DFT results

Compound, Case, Functional, Remark, Centroid of the lowest minority-spin Ta d-derived conduction-band level above the VBM [eV], "Bottom of the lowest Ta d level in the minority-spin channel of the conduction band, relative to the valence band maximum [eV]", "top of the lowest spin-minority Ta d-derived band in the CB, measured from the VBM [eV]", Lowest minority-spin CB Ta d level occupation [%], PDOS weight on Ta of the lowest minority-spin Ta-d conduction-band level [%]
rutile GeO2 (P42/mnm) with Ta on 6.25% of the Ge sites (2.2×10²¹ cm⁻³), "periodic array of neutral dopants, at the undoped r2SCAN lattice, no spin-orbit coupling", HSE06 on r2SCAN geometries, not checked against measurements, 6.15, 5.96, 6.36, 0.0, 55